Calculated properties

r²SCAN predicts that ordered PtSe0.5S0.5 (space group Fmmm) (remark: doubtful: the cell and its end members may not have kept one structure) has an enthalpy of mixing ΔH_mix from the P42/mmc end members PtS and PtSe of 23.59 meV per atom.